According to r²SCAN, the (21-31) surface of Y6IrO12 [R-3] has a surface energy of 1.1 J/m2.

According to r²SCAN, the (10-11) surface of Cu3Au3Ta2Te8 [R3m] (remark: may be polar) has a surface energy of 0.5 J/m2.

At the r²SCAN level, BiMgO₃(011̄2) surface [R3] (remark: may be polar) shows a surface energy of 0.7 J/m2.

According to r2SCAN+rVV10, a (011)-oriented surface of NF₃ (nitrogen(III) fluoride) [P1̄] has a surface energy of 0.1 J/m2.

According to r²SCAN, ThSi2-type barium digermanide(112) surface has a surface energy of 0.5 J/m2.

At the r2SCAN+rVV10 level, chalcopyrite zinc germanium diarsenide(101) surface [I4̄2d] shows a surface energy of 0.9 J/m2.

At the r²SCAN level, Mn₃CoNi₂(101̄2) surface [P3̄m1] shows a surface energy of 2.4 J/m2.

At the r²SCAN level, AgMg₂AlTe₄(001) surface [I4̄2m] shows a surface energy of 0.4 J/m2.

According to r2SCAN+rVV10, Na₄Pd₂TeSe₂S(010) surface [Cm] has a surface energy of 0.9 J/m2.

According to r2SCAN+rVV10, the (012) surface of TlGa2I3 [P21/m] has a surface energy of 0.2 J/m2.

According to r²SCAN, SrPt₄P₆(010) surface [C2/c] has a surface energy of 1.6 J/m2.

At the r²SCAN level, Sc₂SiBSe(101̄1) surface [P6₃/mmc] shows a surface energy of 1.3 J/m2.

According to r²SCAN, CsCdIBr₂(102) surface [P4/mmm] has a surface energy of 0.1 J/m2.

According to r²SCAN, the (131) surface of CoNiPt [Cmcm] has a surface energy of 1.9 J/m2.

At the r²SCAN level, the (20-1) surface of CdAlSiAs3 [P21] shows a surface energy of 0.6 J/m2.

At the r²SCAN level, the (110) surface of Be2GaO2(BO3) [Imma] shows a surface energy of 1.1 J/m2.

According to r²SCAN, a (011̄1)-oriented surface of CuSbTe₂ (copper antimony ditelluride) [P3m1] has a surface energy of 0.2 J/m2.

At the r²SCAN level, CsTlBa₂V₂O₈(100) surface [P2₁] shows a surface energy of 0.5 J/m2.

According to r2SCAN+D4, TiSe₇(203̄) surface [P2₁/m] has a surface energy of 0.1 J/m2.

According to r²SCAN, ThMg₂Bi₂(011̄1) surface [P3̄m1] has a surface energy of 0.4 J/m2.

At the r²SCAN level, a (101̄4)-oriented surface of NaVO₃ (sodium trioxovanadate(V)) [R3c] shows a surface energy of 0.5 J/m2.

According to r²SCAN, CaZnAlSbO₆(110) surface [P4₂/n] has a surface energy of 1.6 J/m2.

At the r²SCAN level, Zr₆Re₂Os(001) surface [Cmcm] shows a surface energy of 2.0 J/m2.

According to r²SCAN, the (0001) surface of LiTiAlB6 [P6mm] has a surface energy of 1.0 J/m2.